* InGaZnO₄ in a low-density amorphous state at 5.53 g/cm³, O atom (bonded to 1 In, 1 Ga and 1 Zn; 2.91 Å from the defect) at an O vacancy (charge 0; the missing O was bonded to 2 Ga and 2 Zn; nearest metals Ga at 1.2 Å, Zn at 1.8 Å, Zn at 1.9 Å, Ga at 2.6 Å and Ga at 2.9 Å): DFT-r2SCAN (remark: not checked against measurements; a learned potential made the glass; with the core hole its sign may differ) initial-state ΔBE(O 1s) vs. the O mean in the defect-free film -0.64 eV, initial-state oxygen 1s core-electron binding energy minus that of the same atom without the defect 0.16 eV